With r²SCAN, we obtain for MgNi12B5 (Immm) a first-neighbor distance r(B–B) of 1.77 Å, a nearest-neighbour Ni–B distance of 1.97 Å and a nearest-neighbour Mg–Ni distance of 2.44 Å. With r²SCAN, we obtain for Ba3CaH7 (Cmcm) a nearest-neighbour Ca–H distance of 2.31 Å and a nearest-neighbour Ba–H distance of 2.60 Å. With r2SCAN+rVV10, we obtain for C6H14CuN2O6 (P21) a nearest-neighbour H–O distance of 0.98 Å, a nearest-neighbour N–H distance of 1.02 Å, a nearest-neighbour H–C distance of 1.09 Å, a nearest-neighbour C–O distance of 1.26 Å, a nearest-neighbour N–C distance of 1.31 Å and a nearest-neighbour N–Cu distance of 1.89 Å. Calculations on Sc3Ge2 (R-3) with r²SCAN yield a nearest-neighbour Sc–Ge distance of 2.70 Å. Calculations on Eu2Re6S11 (R-3c) with r²SCAN yield a nearest-neighbour Re–S distance of 2.38 Å and a nearest-neighbour Eu–S distance of 2.97 Å. Calculations on Ni2RhSe6 (C2/m) with r2SCAN+rVV10 yield a nearest-neighbour Ni–Se distance of 2.37 Å and a nearest-neighbour Rh–Se distance of 2.46 Å. With r²SCAN, we obtain for δ-U2Ti a first-neighbor distance r(U–U) of 2.74 Å and a first-neighbor distance r(Ti–Ti) of 2.78 Å. Calculations on EuY2TaO7 (Cmcm) with r²SCAN yield a nearest-neighbour Ta–O distance of 1.97 Å, a nearest-neighbour Y–O distance of 2.20 Å and a nearest-neighbour Eu–O distance of 2.34 Å. With r²SCAN, we obtain for Lu2GeO5 (C2/c) a nearest-neighbour Ge–O distance of 1.73 Å and a nearest-neighbour Lu–O distance of 2.14 Å. With r2SCAN+rVV10, we obtain for C2H9N4NaO3S (P-1) a nearest-neighbour O–H distance of 0.97 Å, a nearest-neighbour C–H distance of 1.09 Å, a first-neighbor distance r(N–N) of 1.29 Å, a nearest-neighbour C–N distance of 1.34 Å, a nearest-neighbour C–S distance of 1.70 Å and a nearest-neighbour Na–O distance of 2.31 Å. Calculations on Cs4RbKAs2 (P-6m2) with r2SCAN+rVV10 yield a nearest-neighbour K–As distance of 3.45 Å, a nearest-neighbour Rb–As distance of 3.45 Å and a first-neighbor distance r(Cs–Cs) of 3.78 Å. Calculations on Ba2CrTaO6 (Fm-3m) with r2SCAN+U yield a nearest-neighbour Ta–O distance of 2.00 Å, a nearest-neighbour Cr–O distance of 2.03 Å and a nearest-neighbour Ba–O distance of 2.85 Å. With r2SCAN+rVV10, we obtain for Rb4K3LiBr8 (R-3m) a nearest-neighbour Li–Br distance of 3.04 Å, a nearest-neighbour K–Br distance of 3.23 Å and a nearest-neighbour Rb–Br distance of 3.35 Å. With r²SCAN, we obtain for Ta6Nb3Ru (P21/m) a nearest-neighbour Ta–Ru distance of 2.72 Å, a nearest-neighbour Ta–Nb distance of 2.79 Å and a first-neighbor distance r(Ta–Ta) of 2.82 Å. With r²SCAN, we obtain for BaGa2Sn4 (Cmmm) a first-neighbor distance r(Ga–Ga) of 2.61 Å, a nearest-neighbour Ga–Sn distance of 2.92 Å, a first-neighbor distance r(Sn–Sn) of 3.00 Å and a nearest-neighbour Ba–Sn distance of 3.55 Å. With r²SCAN, we obtain for Ti4Al3 (P6/mmm) a first-neighbor distance r(Ti–Ti) of 2.27 Å, a first-neighbor distance r(Al–Al) of 2.57 Å and a nearest-neighbour Ti–Al distance of 2.88 Å. Calculations on Sc2MgZr3 (Cmcm) with r²SCAN yield a first-neighbor distance r(Zr–Zr) of 3.10 Å, a nearest-neighbour Sc–Zr distance of 3.12 Å, a nearest-neighbour Sc–Mg distance of 3.21 Å and a first-neighbor distance r(Sc–Sc) of 3.22 Å. With r2SCAN+rVV10, we obtain for ScZr2Te4 (C2/m) a nearest-neighbour Sc–Te distance of 2.87 Å and a nearest-neighbour Zr–Te distance of 2.87 Å. With r²SCAN, we obtain for Sc4Mo2In3C3 (C2/c) a nearest-neighbour Mo–C distance of 2.09 Å, a nearest-neighbour Sc–C distance of 2.27 Å and a first-neighbor distance r(In–In) of 2.98 Å. With r²SCAN, we obtain for Rb3Li2ScF9 (P-3m1) a nearest-neighbour Li–F distance of 2.02 Å, a nearest-neighbour Sc–F distance of 2.02 Å and a nearest-neighbour Rb–F distance of 2.87 Å. With r2SCAN+rVV10, we obtain for C5H7N3O2 (P21/c) a nearest-neighbour C–H distance of 1.08 Å, a nearest-neighbour C–O distance of 1.22 Å, a first-neighbor distance r(N–N) of 1.31 Å and a nearest-neighbour C–N distance of 1.33 Å. With r2SCAN+rVV10, we obtain for K2Pu2Br7 (Cmmm) a nearest-neighbour Pu–Br distance of 3.00 Å and a nearest-neighbour K–Br distance of 3.19 Å. Calculations on Y5RhIn4 (P4/mmm) with r²SCAN yield a nearest-neighbour Y–Rh distance of 2.97 Å and a nearest-neighbour Y–In distance of 3.27 Å. Calculations on YRh2Al2 (P4/nmm) with r²SCAN yield a nearest-neighbour Rh–Al distance of 2.43 Å and a nearest-neighbour Y–Rh distance of 3.16 Å. Calculations on Mg3CrH7 (Cmcm) with r²SCAN yield a nearest-neighbour Cr–H distance of 1.68 Å and a nearest-neighbour Mg–H distance of 1.92 Å. Calculations on CaRhTeO6 (P312) with r²SCAN yield a nearest-neighbour Te–O distance of 1.94 Å, a nearest-neighbour Rh–O distance of 1.99 Å and a nearest-neighbour Ca–O distance of 2.38 Å. Calculations on RbLuSiS4 (Pnma) with r2SCAN+rVV10 yield a nearest-neighbour Si–S distance of 2.09 Å, a nearest-neighbour Lu–S distance of 2.67 Å and a nearest-neighbour Rb–S distance of 3.18 Å. Calculations on TiV6Ga (Amm2) with r²SCAN yield a first-neighbor distance r(V–V) of 2.53 Å, a nearest-neighbour Ti–V distance of 2.60 Å and a nearest-neighbour V–Ga distance of 2.64 Å. With r²SCAN, we obtain for Ca4ZnGa2 (R-3m) a nearest-neighbour Ca–Ga distance of 3.13 Å and a nearest-neighbour Ca–Zn distance of 3.16 Å. Calculations on CaAg2Ga5 (Immm) with r²SCAN yield a nearest-neighbour Ag–Ga distance of 2.57 Å and a nearest-neighbour Ca–Ag distance of 3.25 Å. Calculations on TmTi2Ga4 (I4/mmm) with r²SCAN yield a first-neighbor distance r(Ga–Ga) of 2.59 Å, a first-neighbor distance r(Ti–Ti) of 2.76 Å and a nearest-neighbour Tm–Ga distance of 2.86 Å. Calculations on Na2MnIn2O6 (C2/m) with r2SCAN+U yield a nearest-neighbour Mn–O distance of 1.92 Å, a nearest-neighbour In–O distance of 2.17 Å and a nearest-neighbour Na–O distance of 2.35 Å.